| crystal | symmetry | system | functional | surface energy [J/m2] |
|---|---|---|---|---|
| K3Nb3O12B2(0001) | P31m | - | DFT (r2SCAN) | 0.62 |
| LiAgAl2S4 | I-4 | (110) surface | r²SCAN+rVV10 | 0.76 |